First-principles data

scalar-relativistic LDA gives the Cu + I system (two neutral atoms in free space) (lowest electronic state found, relative to the separated-atom limit) (remark: not checked against measurements) a pair interaction energy at an interatomic distance of 2.2 Å of -3.670 eV.